According to r2SCAN, Sc2FePd [P4/mmm] has a ρ_calc of 6.13 g/cm3.